DFT results

r2SCAN meta-GGA gives BaMg2Al2 [I4/mmm] a closest Al–Al contact distance of 2.64 Å, a Mg–Al nearest-neighbor distance of 2.92 Å and a Ba–Al nearest-neighbor distance of 3.64 Å. r2SCAN+U predicts that FrEuW2O8 [C2/c] has a W–O nearest-neighbor distance of 1.78 Å, a Eu–O nearest-neighbor distance of 2.37 Å and a Fr–O nearest-neighbor distance of 3.00 Å. r2SCAN meta-GGA gives BaO3Zr [Imma] a Zr–O nearest-neighbor distance of 2.10 Å and a Ba–O nearest-neighbor distance of 2.92 Å. r2SCAN meta-GGA predicts that MnS8V4 [P63/mmc] has a V–S nearest-neighbor distance of 2.33 Å and a Mn–S nearest-neighbor distance of 2.50 Å. r2SCAN meta-GGA gives FeMgY2 [P4/mmm] an Y–Fe nearest-neighbor distance of 2.99 Å and an Y–Mg nearest-neighbor distance of 3.40 Å. r2SCAN meta-GGA predicts that Y4MgS5 [I4/m] has a Mg–S nearest-neighbor distance of 2.60 Å and an Y–S nearest-neighbor distance of 2.73 Å. r2SCAN meta-GGA gives CP3S3Y8 [R-3m] an Y–C nearest-neighbor distance of 2.56 Å, an Y–P nearest-neighbor distance of 2.74 Å and an Y–S nearest-neighbor distance of 2.80 Å. r2SCAN meta-GGA predicts that Au2NaO4 [I41/a] has an Au–O nearest-neighbor distance of 1.97 Å and a Na–O nearest-neighbor distance of 2.55 Å. r2SCAN meta-GGA predicts that CaGeH2O4 [Cc] has an O–H nearest-neighbor distance of 1.01 Å, a Ge–O nearest-neighbor distance of 1.73 Å and a Ca–O nearest-neighbor distance of 2.33 Å. r2SCAN+rVV10 gives C3H8AgN5O2 [P21] a N–H nearest-neighbor distance of 1.01 Å, a C–N nearest-neighbor distance of 1.16 Å, a C–O nearest-neighbor distance of 1.25 Å, an O–N nearest-neighbor distance of 1.28 Å and an Ag–N nearest-neighbor distance of 2.13 Å. r2SCAN meta-GGA gives Mo3Nb3W2 [Immm] a W–Mo nearest-neighbor distance of 2.75 Å, a Nb–Mo nearest-neighbor distance of 2.77 Å, a Nb–W nearest-neighbor distance of 2.77 Å and a closest Nb–Nb contact distance of 2.78 Å. r2SCAN meta-GGA predicts that Al7Y3Zn2 [R-3m] has a Zn–Al nearest-neighbor distance of 2.61 Å, a closest Al–Al contact distance of 2.71 Å, an Y–Al nearest-neighbor distance of 3.16 Å and an Y–Zn nearest-neighbor distance of 3.19 Å. r2SCAN meta-GGA gives Ga2O9Y4 [P21/c] a Ga–O nearest-neighbor distance of 1.80 Å and an Y–O nearest-neighbor distance of 2.20 Å. r2SCAN+rVV10 gives C22H18O6 [C2] a C–H nearest-neighbor distance of 1.08 Å, a C–O nearest-neighbor distance of 1.22 Å and a closest C–C contact distance of 1.34 Å. r2SCAN meta-GGA gives Sc2RhAg [Fm-3m] a Sc–Ag nearest-neighbor distance of 2.87 Å and a Sc–Rh nearest-neighbor distance of 2.87 Å. r2SCAN meta-GGA predicts that CaAgZn4 [F-43m] has a closest Zn–Zn contact distance of 2.61 Å, an Ag–Zn nearest-neighbor distance of 3.07 Å and a Ca–Zn nearest-neighbor distance of 3.08 Å.